Calculated properties

| compound | space group | system | method | remark | result |
|---|---|---|---|---|---|
| BaRhSbO6 | P312 | Os substituting for Rh, 1 in 6 | DFT-PBEsol | - | total magnetization of the cell 9 μ_B; highest spin moment of any atom 0.880 μ_B |
| MgVO3 | Cmcm | Ti substituting for V, 1 in 6 | BEEF-vdW | - | total magnetization of the cell 5 μ_B; highest spin moment of any atom 0.998 μ_B |
| ZnCd2MgTe4 | Pmm2 | neutral Mg vacancy (VMg), simulation box of 32 atoms | DFT-PBEsol | doubtful: the moment doesn't fit the electron count, so bands are partly filled on this k-mesh | total magnetization of the cell 0.526 μ_B; highest spin moment of any atom 0.051 μ_B |
| SnGe3Si3 | Cm | Mn-for-Si substitution (MnSi) (site 5 of 6), 1 out of 18 | DFT-PBEsol | doubtful: the moment doesn't fit the electron count, so bands are partly filled on this k-mesh | total magnetization of the cell 3.444 μ_B; highest spin moment of any atom 3.337 μ_B |
| Bi2Se3O10 | C2/c | Cd-for-Bi substitution (CdBi), 1 out of 4 | DFT-PBEsol | - | total magnetization of the cell 1 μ_B; highest spin moment of any atom 0.178 μ_B |
| manganese dioxide (MnO2) | Pnnm | neutral O vacancy (VO), simulation box of 24 atoms | HISS | - | total magnetization of the cell 0.000 μ_B; highest spin moment of any atom 3.320 μ_B |
| V3SrO7 | Pmmn | Sn-for-vanadium substitution (Sn_V) (10-fold site), 1 out of 12 | DFT (r2SCAN) | - | total magnetization of the cell 11 μ_B; highest spin moment of any atom 0.780 μ_B |
| wurtzite silicon carbide | - | Li-for-Si substitution (LiSi), 1 out of 36 | DFT (r2SCAN) | - | total magnetization of the cell 3 μ_B; highest spin moment of any atom 0.363 μ_B |
| Al5GaP3As3 | Pm | neutral As vacancy (VAs) (site 1 of 3), simulation box of 24 atoms | mTASK | doubtful | total magnetization of the cell 0.996 μ_B |
| GaIn6P4As3 | P1 | neutral Ga on the P site (GaP) (site 1 of 4), simulation box of 28 atoms | DFT-PBEsol | doubtful | total magnetization of the cell 0.239 μ_B; highest spin moment of any atom 0.027 μ_B |
| monoclinic gallium(III) sulfide | - | Rh-for-Ga substitution (RhGa) (site 2 of 2), 1 out of 12 | DFT (r2SCAN) | - | total magnetization of the cell 2 μ_B; highest spin moment of any atom 0.992 μ_B |
| KAs4O6Br | P6/mmm | neutral Br interstitial (Br_i), simulation box of 36 atoms | DFT (LDA) | - | total magnetization of the cell 1 μ_B; highest spin moment of any atom 0.472 μ_B |
| rhombohedral strontium uranate | - | Cl-for-O substitution (ClO) (10-fold site), 1 out of 16 | LMBJ | - | total magnetization of the cell 1 μ_B; highest spin moment of any atom 0.377 μ_B |
| Ni4V3Si4 | Immm | Ge-for-Si substitution (Ge_Si) (8-fold site), 1 out of 12 | DFT-PBEsol | doubtful | total magnetization of the cell 2.123 μ_B |
| FePdCl4 | I-4 | neutral Cl vacancy (VCl), simulation box of 24 atoms | DFT-PBEsol | - | total magnetization of the cell 17 μ_B; highest spin moment of any atom 3.422 μ_B |
| monoclinic scandia | - | Ru-for-Sc substitution (RuSc) (site 2 of 3), 1 out of 12 | DFT-PBEsol | - | total magnetization of the cell 1 μ_B; highest spin moment of any atom 0.663 μ_B |
| LuCsTe2 | P63/mmc | Zr-for-Lu substitution (ZrLu), 1 out of 8 | r2SCAN+D3(BJ) | - | total magnetization of the cell 1 μ_B; highest spin moment of any atom 0.582 μ_B |
| CuCaO2 | P4/mmm | Ni-for-Cu substitution (NiCu), 1 out of 8 | hybrid DFT (HSE06) | - | total magnetization of the cell 1 μ_B; highest spin moment of any atom 0.673 μ_B |
| AlZn2CuTe4 | I-42m | Pb-for-Al substitution (PbAl), 1 out of 5 | DFT (LDA) | doubtful: the k-mesh, or the interpolation on it, may be too coarse | total magnetization of the cell 0.211 μ_B; highest spin moment of any atom 0.038 μ_B |
| SrBi2O6 | P-31m | Ru substituting for Bi, 6.25% Ru | rMS-RPBEl | - | total magnetization of the cell 3.001 μ_B; highest spin moment of any atom 1.846 μ_B |
| Hf3S2SeTe3 | - | neutral Se vacancy (VSe) in a sheet, simulation box of 36 atoms | DFT-PBEsol | doubtful | total magnetization of the cell 0.488 μ_B; highest spin moment of any atom 0.027 μ_B |
| Mg2SrN2 | P4mm | neutral Sr vacancy (VSr), simulation box of 30 atoms | PBEsol+D3 | - | total magnetization of the cell 2 μ_B; highest spin moment of any atom 0.388 μ_B |
| germanium disulfide (GeS2) | I-42d | Na-for-Ge substitution (NaGe), 1 out of 10 | DFT (LDA) | - | total magnetization of the cell 0.999 μ_B; highest spin moment of any atom 0.290 μ_B |
| calcite-type iron borate | R-3c | Zn-for-Fe substitution (ZnFe), 1 out of 8 | DFT (r2SCAN) | - | total magnetization of the cell 4 μ_B; highest spin moment of any atom 3.931 μ_B |
| In8As7Sb | P-4m2 | Ti-for-In substitution (TiIn) (next to 3 As and 1 Sb), 1 out of 16 | DFT-PBEsol | - | total magnetization of the cell 0.926 μ_B; highest spin moment of any atom 0.687 μ_B |
| AlLuB2O6 | R-3 | Cl-for-O substitution (ClO), 1 out of 24 | DFT-PBEsol | - | total magnetization of the cell 1 μ_B; highest spin moment of any atom 0.166 μ_B |
| 3R-cuprous aluminate | - | Ta-for-Cu substitution (TaCu), doped with 25% tantalum | LDA+U | doubtful: the moment doesn't fit the electron count, so bands are partly filled on this k-mesh | total magnetization of the cell 1.677 μ_B; highest spin moment of any atom 0.759 μ_B |
| indium disilicate (In2Si2O7) | C2/m | Zn-for-Si substitution (ZnSi), 1 out of 8 | DFT (r2SCAN) | - | total magnetization of the cell 2 μ_B; highest spin moment of any atom 0.494 μ_B |
| GdSiO | C2/m | neutral Gd interstitial (Gd_i), simulation box of 24 atoms | DFT (r2SCAN) | doubtful | total magnetization of the cell 7.504 μ_B; highest spin moment of any atom 7.002 μ_B |
| AgNaC2N2 | R-3m | Hg-for-Ag substitution (HgAg), 1 out of 4 | r2SCAN+D3(BJ) | doubtful: the moment doesn't fit the electron count, so bands are partly filled on this k-mesh | total magnetization of the cell 0.555 μ_B; highest spin moment of any atom 0.017 μ_B |
| barium nitride hydride (Ba2NH) | R3m | C-for-N substitution (CN), 1 out of 7 | BLYP | - | total magnetization of the cell 1 μ_B; highest spin moment of any atom 0.584 μ_B |
| HfTi3Ni4Si4 | P-43m | neutral Ni-on-Ti antisite, 24-atom cell | WC | doubtful: the moment doesn't fit the electron count, so bands are partly filled on this k-mesh | total magnetization of the cell 3.597 μ_B; highest spin moment of any atom 1.025 μ_B |